compound	space group	system	method	remark	result
sodium nickel fluoride	Cmcm	neutral F monovacancy (site 2 of 2), 30-site supercell, all Δμ = 0 relative to the elemental phases	GGA-PBEsol	not the ground state; doubtful: the cell isn't fully relaxed	formation energy 4.01 eV
TiNiSnS3	P21/m	sheet, 1 layer	vdW-DF2	-	cleaving energy 0.46 J m⁻²